Simulation summary

Si₃₂P₄O₇₄ model of phosphosilicate glass with one phosphorus atom per eight silicon atoms, reaction P=O + HF → P(F)-OH of one molecule with one P=O bond, at one 1.45 Å bond picked for a low product, with the attacked P bonded to 4 O, and the double bond's O to 1 P, before the molecule comes
functional: r2SCAN+rVV10
remark: the glass is a bond-switching model
partial charge of the attacked phosphorus from Bader analysis: 3.76 e
AIM charge on the O of the double bond: -1.46 e

B/P co-doped amorphous silica (3 B and 2 P per 14 Si, Si₂₈B₆P₄O₇₅ supercell), reaction P-O + H2O → P-OH + H-O of one molecule with one P-O bond, at one 1.57 Å bond picked for a low transition state, with the attacked P bonded to 4 O, and the leaving O to 1 P and 1 Si at an angle of 128° to the bond, with the molecule beside it, before it reacts
functional: r2SCAN+rVV10
remark: the glass is a bond-switching model
partial charge of the attacked phosphorus from Bader analysis: 3.76 e
partial charge (Bader) on the leaving O: -1.60 e
Bader charge q of the O from the incoming molecule: -1.26 e
atoms-in-molecules (AIM) net charge of the transferred hydrogen: 0.63 e